Calculations on CeHg2F8 (space group I-42m) with DFT (r2SCAN) yield an energy separation between the two lowest conduction bands of 0.00 eV, a hole mass of 4.0 m_0, a m*_DOS,h of 11 m_0, a valence band effective density of states N_v at 300 K of 9.3e+20 cm⁻³ and an E(VB) − E(VB−1) of 0.06 eV. With DFT (r2SCAN), we obtain for Li4ScF7 (space group F-43m, No. 216) an energy separation between the two lowest conduction bands of 0.00 eV, a hole mass of 11 m_0, a m*_DOS,h of 22 m_0, a valence band effective density of states N_v at 300 K of 2.5e+21 cm⁻³ and an E(VB) − E(VB−1) of 0.00 eV. Calculations on Li2ScNpO6 (space group R3, No. 146) with DFT (r2SCAN) yield an energy separation between the two lowest conduction bands of 0.78 eV, a hole mass of 2.5 m_0, a m*_DOS,h of 8.4 m_0, a valence band effective density of states N_v at 300 K of 6.1e+20 cm⁻³ and an E(VB) − E(VB−1) of 0.22 eV. Calculations on Sr2CePtO6 (space group C2/m, No. 12) with DFT (r2SCAN) yield an energy separation between the two lowest conduction bands of 0.10 eV, a hole mass of 2.6 m_0, a m*_DOS,h of 5.9 m_0, a valence band effective density of states N_v at 300 K of 3.6e+20 cm⁻³ and an E(VB) − E(VB−1) of 0.01 eV. Calculations on UO2(H3PO2)(H2PO2)2 (space group P2_12_12_1, No. 19) with DFT (r2SCAN) yield an energy separation between the two lowest conduction bands of 0.00 eV, a hole mass of 6.0 m_0, a m*_DOS,h of 6.8 m_0, a valence band effective density of states N_v at 300 K of 4.4e+20 cm⁻³ and an E(VB) − E(VB−1) of 0.00 eV. Calculations on LaSiF7 (space group P21/c) with DFT (r2SCAN) yield an energy separation between the two lowest conduction bands of 0.00 eV, a hole mass of 13 m_0, a m*_DOS,h of 17 m_0, a valence band effective density of states N_v at 300 K of 1.8e+21 cm⁻³ and an E(VB) − E(VB−1) of 0.00 eV. Calculations on YZnNpO6 (space group P-31c, No. 163) with DFT (r2SCAN) yield an energy separation between the two lowest conduction bands of 0.00 eV, a hole mass of 5.2 m_0, a m*_DOS,h of 8.8 m_0, a valence band effective density of states N_v at 300 K of 6.6e+20 cm⁻³ and an E(VB) − E(VB−1) of 0.00 eV. Calculations on Na2SrCeF8 (space group I-4m2, No. 119) with DFT (r2SCAN) yield an energy separation between the two lowest conduction bands of 0.00 eV, a hole mass of 4.4 m_0, a m*_DOS,h of 4.3 m_0, a valence band effective density of states N_v at 300 K of 2.3e+20 cm⁻³ and an E(VB) − E(VB−1) of 0.04 eV. With DFT (r2SCAN), we obtain for Cs2Ce(AsO4)2 (space group I41/amd) an energy separation between the two lowest conduction bands of 0.00 eV, a hole mass of 3.1 m_0, a m*_DOS,h of 7.5 m_0, a valence band effective density of states N_v at 300 K of 5.2e+20 cm⁻³ and an E(VB) − E(VB−1) of 0.00 eV. Calculations on CeZrGe2O8 (space group I-4m2, No. 119) with DFT (r2SCAN) yield an energy separation between the two lowest conduction bands of 0.00 eV, a hole mass of 1.7 m_0, a m*_DOS,h of 9.9 m_0, a valence band effective density of states N_v at 300 K of 7.8e+20 cm⁻³ and an E(VB) − E(VB−1) of 0.00 eV. With r²SCAN+rVV10, we obtain for UO2(H2AsO4)2·H2O (space group C2/c, No. 15) an energy separation between the two lowest conduction bands of 0.00 eV, a hole mass of 7.7 m_0, a m*_DOS,h of 7.8 m_0, a valence band effective density of states N_v at 300 K of 5.5e+20 cm⁻³ and an E(VB) − E(VB−1) of 0.05 eV. With DFT (r2SCAN), we obtain for KLaP4O12 (space group P21) an energy separation between the two lowest conduction bands of 0.00 eV, a hole mass of 6.1 m_0, a m*_DOS,h of 8.6 m_0, a valence band effective density of states N_v at 300 K of 6.4e+20 cm⁻³ and an E(VB) − E(VB−1) of 0.00 eV. With DFT (r2SCAN), we obtain for Li2SrThF8 (space group I-4, No. 82) an energy separation between the two lowest conduction bands of 0.05 eV, a hole mass of 15 m_0, a m*_DOS,h of 28 m_0, a valence band effective density of states N_v at 300 K of 3.7e+21 cm⁻³ and an E(VB) − E(VB−1) of 0.00 eV. With DFT (r2SCAN), we obtain for CeCd(PO4)2 (space group I-4m2, No. 119) an energy separation between the two lowest conduction bands of 0.00 eV, a hole mass of 3.7 m_0, a m*_DOS,h of 5.6 m_0, a valence band effective density of states N_v at 300 K of 3.4e+20 cm⁻³ and an E(VB) − E(VB−1) of 0.08 eV. With DFT (r2SCAN), we obtain for Rb2CeTeO6 (space group Fm-3m, No. 225) an energy separation between the two lowest conduction bands of 0.10 eV, a hole mass of 2.1 m_0, a m*_DOS,h of 8.6 m_0, a valence band effective density of states N_v at 300 K of 6.4e+20 cm⁻³ and an E(VB) − E(VB−1) of 0.00 eV. Calculations on Li6CaCeO6 (space group P-31c) with DFT (r2SCAN) yield an energy separation between the two lowest conduction bands of 0.00 eV, a hole mass of 7.1 m_0, a m*_DOS,h of 14 m_0, a valence band effective density of states N_v at 300 K of 1.3e+21 cm⁻³ and an E(VB) − E(VB−1) of 0.00 eV. With DFT (r2SCAN), we obtain for Na2LaNpO6 (space group P2_1/c, No. 14) an energy separation between the two lowest conduction bands of 0.00 eV, a hole mass of 4.3 m_0, a m*_DOS,h of 7.4 m_0, a valence band effective density of states N_v at 300 K of 5.1e+20 cm⁻³ and an E(VB) − E(VB−1) of 0.00 eV. With DFT (r2SCAN), we obtain for Li4UO5 (space group I4/m, No. 87) an energy separation between the two lowest conduction bands of 0.48 eV, a hole mass of 5.2 m_0, a m*_DOS,h of 9.9 m_0, a valence band effective density of states N_v at 300 K of 7.9e+20 cm⁻³ and an E(VB) − E(VB−1) of 0.00 eV.